Computed values

crystal	space group	system	method	remark	result
Mo	Im-3m	V on Mo's site at the top of the slip by 1/2[1-11] on (110)	r2SCAN	-	Q_Bader(V), site nearest the fault plane 0.70 e; nearest-neighbour distance of V at the site closest to the fault plane 2.675 Å; QTAIM charge of V at a site remote from the fault 0.74 e; d_NN(V) far from the fault 2.713 Å; relaxation volume far from the fault -2.4 Å3
V/1H-NbS2 free-standing monolayer with one S2 double vacancy, both S atoms of a column removed (one V atom)	-	where it lands	rev-vdW-DF2	-	net atomic charge of V from Bader analysis 0.70 e; Hirshfeld spin moment of V 1.23 μB; total magnetic moment 1.11 μB; minimum V–S separation 2.29 Å; minimum V–Nb separation 2.59 Å
Ge	Fd-3m	V on Ge's site at the extrinsic stacking fault on (111), charge +1	r2SCAN (VASP)	the charge may not stay on the guest	Q_Bader(V), site nearest the fault plane 1.0 e; d_min(V–Ge) at the site closest to the fault plane 2.478 Å; off-center displacement of V at the site closest to the fault plane 0.06 Å; QTAIM charge of V at a site remote from the fault 1.0 e; distance from V to its nearest Ge neighbor in the bulk-like region far from the fault 2.473 Å; distance of the V atom from its ideal site in the bulk-like region far from the fault 0.02 Å
V atom occupying an W site in amorphous WN	-	mean over sites	r2SCAN	a learned potential made the glass	net atomic charge of V from Bader analysis 1.45 e; QTAIM atomic volume of V 9.3 Å3; atomic magnetic moment of V 0.2 μB; d_min(V–X), X = any neighbouring atom 1.96 Å
Ir	Fm-3m	V on Ir's site at the intrinsic stacking fault on (111)	r2SCAN	-	Q_Bader(V), site nearest the fault plane 1.39 e; nearest-neighbour distance of V at the site closest to the fault plane 2.672 Å; QTAIM charge of V at a site remote from the fault 1.39 e; d_NN(V) far from the fault 2.684 Å; relaxation volume far from the fault -1.5 Å3
one V atom on free-standing monolayer 1T-HfS2 with one S vacancy in the upper face	-	where it lands from above	r2SCAN+rVV10	-	net atomic charge of V from Bader analysis 0.68 e; minimum V–S separation 2.37 Å; minimum V–Hf separation 3.01 Å
Si2 Ti1	Fddd	V on Ti's site at the stacking fault on (001), with a shift of 1/4[110], axes b < a < c	r2SCAN	-	Q_Bader(V), site nearest the fault plane 0.90 e; nearest-neighbour distance of V at the site closest to the fault plane 2.511 Å; QTAIM charge of V at a site remote from the fault 0.90 e; d_NN(V) far from the fault 2.508 Å; relaxation volume far from the fault -4.9 Å3
gaseous trichlorooxovanadium (VOCl3)	-	V atom (bonded to O and 3 Cl), isolated molecule	r2SCAN on r2SCAN+rVV10 geometries	-	ground-state QTAIM charge of V 1.97 e; Q_Bader of V (final state, incl. core-hole charge) 1.66 e
C1 Si1	P6_3mc	V on Si's site at the single Shockley stacking fault (4,2) on (0001), 6H polytype, Zhdanov numbers counted towards the Si face, charge +1	r2SCAN	-	Q_Bader(V), site nearest the fault plane 1.70 e; nearest-neighbour distance of V at the site closest to the fault plane 1.919 Å; QTAIM charge of V at a site remote from the fault 1.72 e; d_NN(V) far from the fault 1.921 Å
V adatom on free-standing O-doped 1H-MoS2 monolayer (one upper-face S replaced by O)	-	where it lands from above	r2SCAN+rVV10	-	net atomic charge of V from Bader analysis 1.25 e; Hirshfeld spin moment of V 2.33 μB; total magnetic moment 3 μB; minimum V–O separation 1.79 Å; minimum V–S separation 2.39 Å; minimum V–Mo separation 2.54 Å
one V atom on suspended graphene with a tetravacancy of one C and its three nearest neighbours, mono-H-terminated at all 6 rim atoms	-	where it lands	r2SCAN+rVV10	-	net atomic charge of V from Bader analysis 1.15 e; Hirshfeld spin moment of V 2.72 μB; total magnetic moment 3 μB; minimum V–C separation 2.12 Å
single V atom on freestanding 1T-PtSe2 monolayer with one Se vacancy in the top Se layer	-	where it lands from above	r2SCAN+rVV10	-	net atomic charge of V from Bader analysis 1.26 e; Hirshfeld spin moment of V 1.44 μB; total magnetic moment 1 μB; minimum V–Pt separation 2.39 Å
one V atom on suspended single-layer h-BN with a double vacancy	-	where it lands	r2SCAN+rVV10	-	net atomic charge of V from Bader analysis 1.28 e; Hirshfeld spin moment of V 2.48 μB; total magnetic moment 3 μB; minimum V–N separation 1.90 Å; minimum V–B separation 2.32 Å
V atom occupying an Ti site in amorphous Ti42C17N41	-	mean over sites	r2SCAN	a learned potential made the glass	net atomic charge of V from Bader analysis 1.64 e; QTAIM atomic volume of V 8.4 Å3; atomic magnetic moment of V 0.5 μB; d_min(V–X), X = any neighbouring atom 1.92 Å
Al3 V1	I4/mmm	D022 structure	r2SCAN	-	Bader charge of V (on the site beside 12 Al) -0.06 e; Bader charge of Al (on the site beside 4 V and 8 Al) 0.14 e
Ru	P6_3/mmc	V on Ru's site at the I2 stacking fault on (0001)	r2SCAN	-	Q_Bader(V), site nearest the fault plane 1.16 e; nearest-neighbour distance of V at the site closest to the fault plane 2.631 Å; QTAIM charge of V at a site remote from the fault 1.17 e; d_NN(V) far from the fault 2.625 Å; relaxation volume far from the fault -0.3 Å3